Computed values

When Ti2CrRh in P4/mmm is calculated with LDA (VWN), the density of states within about 0.2 eV of the Fermi level is 0.782 states/eV per atom and the mean Fermi velocity is 3.127 10⁵ m/s.